DFT results

crystal; symmetry; system; theory; work function [eV]
(1 1 0) Th3Tl5 surface; Cmcm; top layer Tl, then Tl and 2 Th; r²SCAN; 3.78
(10-14) AgBPt surface; R-3m; top layer B, then Pt; r²SCAN; 5.01
HfAu; P4/nmm; (101) surface, ending in Hf over Hf; r²SCAN; 3.70
WGe2; I4/mmm; (001) surface, ending in Ge over W; r²SCAN; 4.58
(0 0 1) In5Th3 surface; Cmcm; top layer ThIn3, then In; r²SCAN; 3.82
(1 1 0) AlBW MAB phase surface; -; top layer Al, then W; r²SCAN; 4.44
(1 1 1) Co2Sc surface; Fd-3m; top layer Co, then Sc; r²SCAN; 3.42
Sc4Zn2InGa; R-3m; (0001) surface, ending in Sc over Ga; r²SCAN; 2.85
(1 1 0) MgNi2O4 surface; I4_1/amd; top layer 2 O, then 2 Ni; r²SCAN; 5.95
(10-11) mu-phase Fe6Ta7 surface; -; top layer a half layer of Ta, then Ta and Fe; r²SCAN; 4.05
(1 0 0) CoIn5Sm surface; P4/mmm; top layer 3 In, then SmCoIn2; r²SCAN; 4.38
(0 0 1) Pd2Sb4Sr3 surface; C2/m; top layer Sb, then Sr; r²SCAN+rVV10; 4.15
(0001) delafossite AgO2Rh surface; -; top layer Ag, then O; r²SCAN; 4.98
(1 1 1) Heusler AlPd2Sc surface; Fm-3m; top layer a half layer of Al, then Pd; r²SCAN; 4.53
(1 0 0) FeNbP surface; Pnma; top layer Nb, then Nb; r²SCAN; 3.90
BaMo2(PO4)3; R-3c; (10-14) surface, ending in 2 O over Mo; r²SCAN; 5.03
(1 0 0) Cu3Ga8Mo2 surface; I-43d; top layer Mo2Cu, then 4 Ga; r²SCAN; 3.79
(1 0 0) B10CoY2 surface; Pbam; top layer a half layer of YB2, then B; r²SCAN; 4.64
(1 0 0) CoGa3 surface; P4_2/mnm; top layer a half layer of Ga, then CoGa2; r²SCAN; 4.34
(1 0 1) Ge2InSr5 surface; I4/mcm; top layer a half layer of Sr, then a half layer of In, a half layer of Sr and Ge; r²SCAN; 2.78
(1 1 1) AsRuV surface; F-43m; top layer V, then Ru; r²SCAN; 3.80
Hf2GaN; R-3m; (10-14) surface, ending in Hf over GaN; r²SCAN; 3.83
(1 1 0) CdCu2Gd2 surface; P4/mbm; top layer 2 Cd, then Gd; r²SCAN; 3.78
(1 3 1) LaNiSn2 surface; Cmcm; top layer Ni, then Sn; r²SCAN; 3.84
Sc3ZrAl8; R3m; (0001) surface, ending in 3 Al over Sc, Al and Zr; r²SCAN; 4.53
La2C2Cl; C2/c; (001) surface, ending in Cl over La; r²SCAN; 2.45
(01-12) Cr3Cu2GeS8 surface; R-3m; top layer Cu, then CrGeS4; r²SCAN; 5.61
(1 1 0) CuAl2-type NiTa2 surface; -; top layer 2 Ta, then Ta; r²SCAN; 3.86
(0001) C2Sc3Sn2Zr surface; P3m1; top layer Sc, then C, Sc, Sn and Sc; r²SCAN; 4.03
Zr5Si3N; P63/mcm; (0001) surface, ending in Zr3Si3 over Zr2N; r²SCAN; 4.12
(10-10) GeOsZr surface; P-62m; top layer Zr, then Ge; r²SCAN; 4.02
(1 0 0) Ba2Cu3O6Sm surface; P4/mmm; top layer Cu0.5O (out of Cu3O4), then Ba2SmO2; r²SCAN; 3.79